Computed values

compound & symmetry & functional & remark & enthalpy of formation [eV atom⁻¹] \\
\hline
intermetallic Ag$_{2}$Zn$_{2}$Sn & P4/mbm, no. 127 & vdW-DF3-opt1 & doubtful: it includes the strain energy of another functional's geometry & 0.04 \\
rubidium potassium silver telluride (RbKAg$_{2}$Te$_{2}$) & P-3m1, no. 164 & WC & doubtful: it includes the strain energy of another functional's geometry & -0.62 \\